Computed values

According to DFT (PBEsol), the (11-20) facet of Cr<sub>3</sub>Te<sub>2</sub>Se in P-6m2, No. 187 (slab thickness = 7.6 Å) has a density of states N(E) averaged over approximately E<sub>F</sub> ± 0.2 eV of 0.491 states/eV per atom, a spin polarization around the Fermi energy of 52.64 % and a maximum site-projected spin moment of 3.732 μB.

According to DFT (PBE), the (010) facet of Ti<sub>2</sub>SiGe in P-6m2, No. 187 (slab thickness = 5.2 Å) has a density of states N(E) averaged over approximately E<sub>F</sub> ± 0.2 eV of 0.868 states/eV per atom.

At the DFT (PBEsol) level, PdPtTe<sub>2</sub> in R3m, No. 160 shows a density of states N(E) averaged over approximately E<sub>F</sub> ± 0.2 eV of 0.494 states/eV per atom and an average v<sub>F</sub> of 7.959 10⁵ m/s.

According to DFT (PBEsol), a (0001)-oriented slab of NbSi<sub>2</sub> (niobium disilicide) (around 9 Å in thickness) has a density of states N(E) averaged over approximately E<sub>F</sub> ± 0.2 eV of 0.774 states/eV per atom.

According to DFT (PBE), the (100) facet of ZrTiGeSi<sub>3</sub> in C2, No. 5 (slab thickness = 8.7 Å) has a density of states N(E) averaged over approximately E<sub>F</sub> ± 0.2 eV of 0.473 states/eV per atom.

According to DFT (PBEsol), the (001) facet of CuS (copper(II) sulphide) in Cmcm, No. 63 (slab thickness = 21.1 Å) has a density of states N(E) averaged over approximately E<sub>F</sub> ± 0.2 eV of 0.223 states/eV per atom.

According to DFT-LDA, VOBr (vanadium(III) oxide bromide) in Pmmn, No. 59 has a density of states N(E) averaged over approximately E<sub>F</sub> ± 0.2 eV of 0.856 states/eV per atom, a spin polarization around the Fermi energy of 100 % and a maximum site-projected spin moment of 1.921 μB.

At the RPBE level, the (100) facet of Co<sub>2</sub>HfSi<sub>2</sub> in I4/mmm, No. 139 (slab thickness = 3.7 Å) shows a density of states N(E) averaged over approximately E<sub>F</sub> ± 0.2 eV of 0.810 states/eV per atom.

At the DFT-LDA level, NaTl-type LiZn shows a density of states N(E) averaged over approximately E<sub>F</sub> ± 0.2 eV of 0.308 states/eV per atom and an average v<sub>F</sub> of 10.03 10⁵ m/s.

According to WC, the (101) facet of khatyrkite (Al<sub>2</sub>Cu) (slab thickness = 5.7 Å) has a density of states N(E) averaged over approximately E<sub>F</sub> ± 0.2 eV of 0.329 states/eV per atom.

According to DFT (PBE), the (10-10) surface of Ta2TiC3 in P-3m1 (10.9 Å film) has a density of states N(E) averaged over approximately E<sub>F</sub> ± 0.2 eV of 0.311 states/eV per atom.

At the r2SCAN meta-GGA level, the (11-20) facet of CrMo<sub>3</sub>C<sub>2</sub>N<sub>2</sub> in P-6m2, No. 187 (slab thickness = 5.6 Å) (remark: doubtful) shows a density of states N(E) averaged over approximately E<sub>F</sub> ± 0.2 eV of 0.735 states/eV per atom.

At the r2SCAN meta-GGA level, the (11-20) surface of ThCd2 in P6/mmm (7.5 Å film) shows a density of states N(E) averaged over approximately E<sub>F</sub> ± 0.2 eV of 1.108 states/eV per atom.

At the DFT (PBE) level, the (11-20) facet of TaVC<sub>2</sub> in R-3m, No. 166 (slab thickness = 6.2 Å) shows a density of states N(E) averaged over approximately E<sub>F</sub> ± 0.2 eV of 0.562 states/eV per atom.

According to DFT-LDA, PtSSe in P21/m (remark: doubtful) has a density of states N(E) averaged over approximately E<sub>F</sub> ± 0.2 eV of 0.179 states/eV per atom.

At the DFT (PBEsol) level, the (10-10) facet of Co<sub>2</sub>PtSi<sub>6</sub> in P-3m1, No. 164 (slab thickness = 6.6 Å) shows a density of states N(E) averaged over approximately E<sub>F</sub> ± 0.2 eV of 0.501 states/eV per atom.

According to PW91, the (001) facet of Au<sub>2</sub>Cu<sub>3</sub> in C2/m, No. 12 (slab thickness = 11.1 Å) has a density of states N(E) averaged over approximately E<sub>F</sub> ± 0.2 eV of 0.291 states/eV per atom.

According to SCC-DFTB (tight binding), the (0001) surface of hcp Ag in P63/mmc (7.1 Å film) has a density of states N(E) averaged over approximately E<sub>F</sub> ± 0.2 eV of 0.374 states/eV per atom.

At the DFT-LDA level, an atomically thin sheet of MoReS<sub>4</sub> in Cm, No. 8 (2-layer slab) shows a density of states N(E) averaged over approximately E<sub>F</sub> ± 0.2 eV of 0.461 states/eV per atom.

At the r2SCAN+rVV10 level, the (11-20) facet of PtNiAl<sub>3</sub> in P3m1, No. 156 (slab thickness = 4.1 Å) (remark: doubtful) shows a density of states N(E) averaged over approximately E<sub>F</sub> ± 0.2 eV of 0.483 states/eV per atom.

At the DFT (PBEsol) level, the (100) facet of Ti<sub>2</sub>GeSi<sub>3</sub> in C2, No. 5 (slab thickness = 4.2 Å) shows a density of states N(E) averaged over approximately E<sub>F</sub> ± 0.2 eV of 0.638 states/eV per atom.

At the DFT (PBEsol) level, the (10-10) surface of L11 PtCu in R-3m (6.3 Å film) shows a density of states N(E) averaged over approximately E<sub>F</sub> ± 0.2 eV of 0.864 states/eV per atom.

According to DFT (PBE), ZrTiSi<sub>2</sub> in Pmn2<sub>1</sub>, No. 31 has a density of states N(E) averaged over approximately E<sub>F</sub> ± 0.2 eV of 0.291 states/eV per atom.

According to optB88-vdW, an atomically thin sheet of 6R-tantalum disulphide (4-layer slab) has a density of states N(E) averaged over approximately E<sub>F</sub> ± 0.2 eV of 0.586 states/eV per atom.

At the WC level, TaMo<sub>2</sub> in Fmmm, No. 69 shows a density of states N(E) averaged over approximately E<sub>F</sub> ± 0.2 eV of 0.507 states/eV per atom and an average v<sub>F</sub> of 7.814 10⁵ m/s.

At the vdW-DF-C09 level, the (010) surface of TiNb2N3 in Cmcm (7.6 Å film) shows a density of states N(E) averaged over approximately E<sub>F</sub> ± 0.2 eV of 0.469 states/eV per atom.

According to DFT (PBEsol), the (100) facet of ThCu<sub>2</sub>Si<sub>2</sub> in I4/mmm, No. 139 (slab thickness = 6.1 Å) (remark: doubtful) has a density of states N(E) averaged over approximately E<sub>F</sub> ± 0.2 eV of 0.669 states/eV per atom.

According to PBE+D3(BJ), an atomically thin sheet of TaSe<sub>2</sub> (tantalum(IV) selenide) in P6<sub>3</sub>/mmc, No. 194 (layer count 1) has a density of states N(E) averaged over approximately E<sub>F</sub> ± 0.2 eV of 0.804 states/eV per atom.

According to SCAN, a (111)-oriented slab of Rh (elemental rhodium) (around 9 Å in thickness) has a density of states N(E) averaged over approximately E<sub>F</sub> ± 0.2 eV of 1.475 states/eV per atom.

At the DFT (PBEsol) level, the (11-20) facet of TaSiC<sub>2</sub> in R3m, No. 160 (slab thickness = 9.6 Å) shows a density of states N(E) averaged over approximately E<sub>F</sub> ± 0.2 eV of 0.258 states/eV per atom.

According to DFT (PBEsol), the (100) facet of HfWO<sub>4</sub> in Cmmm, No. 65 (slab thickness = 6.8 Å) has a density of states N(E) averaged over approximately E<sub>F</sub> ± 0.2 eV of 0.311 states/eV per atom.

According to DFT (PBEsol), the (111) facet of PdSe<sub>2</sub> (palladium diselenide) in Pa-3, No. 205 (slab thickness = 7.2 Å) has a density of states N(E) averaged over approximately E<sub>F</sub> ± 0.2 eV of 0.674 states/eV per atom.